Calculated properties

DFT-r2SCAN predicts that InGaO3 (indium gallium oxide) (R32) has a shear modulus (Hill average) of 81.18 GPa, a Young's modulus (Hill average) of 214.8 GPa, an elastic constant C11 of 345.8 GPa, an elastic constant C12 of 175.6 GPa and an elastic constant C13 of 128.5 GPa.
DFT-PBE gives NbTe4 (niobium telluride) (P4/mcc) a shear modulus (Hill average) of 19.75 GPa, a Young's modulus (Hill average) of 49.31 GPa, an elastic constant C11 of 70.21 GPa, an elastic constant C12 of 16.44 GPa, an elastic constant C13 of 9.55 GPa and an elastic constant C33 of 82.98 GPa.
As measured, SrZrO3 (perovskite, Pnma) has a Young's modulus of 170 GPa. DFT-r2SCAN predicts that cubic SrZrO3 has a shear modulus (Hill average) of 98.07 GPa, a Young's modulus (Hill average) of 246.0 GPa, an elastic constant C11 of 344.2 GPa, an elastic constant C12 of 78.10 GPa and an elastic constant C44 of 79.82 GPa.
PET-MAD-S 1.6 (machine-learned potential) gives AgAlMo2O8 (silver aluminum molybdenum oxide) (P2/c) a shear modulus (Hill average) of 39.21 GPa, a Young's modulus (Hill average) of 105.3 GPa, a Poisson's ratio (Hill average) of 0.343, a longitudinal speed of sound in a polycrystal of 5.446 km/s, a transverse speed of sound in a polycrystal of 2.663 km/s and an elastic Debye temperature of 395.9 K.